DFT results

| Compound | Space group | Method | Remark | Formation energy [eV per atom] |
|---|---|---|---|---|
| Zr4ZnCd | P4/nmm | r²SCAN | doubtful: it includes the strain energy of another functional's geometry | -0.15 |
| MgTiN2 | I4_1/amd | TM | - | -1.41 |
| C18H4Cl4N4S4 | P-1 | r2SCAN+D3(BJ) | - | 0.03 |
| La2GaAl4Si | Amm2 | LAK | doubtful: it includes the strain energy of another functional's geometry | -0.50 |
| ZrRuCoGe | P-43m | r²SCAN | - | -0.52 |
| TlSbF6 | R-3 | SevenNet-l3i5 (machine-learned potential) | - | -2.35 |
| ScTi3Co8 | R3m | r²SCAN | doubtful: a missing or small moment may come from starting with too little spin, or none | -0.14 |
| Ni2SSe | I-4m2 | SCAN | doubtful: it includes the strain energy of another functional's geometry | -0.32 |